Simulation summary

C11b WSi2 by rSCAN (remark: doubtful: it includes the strain energy of another functional's geometry) → structural energy difference relative to the P6222 form -61.20 meV per atom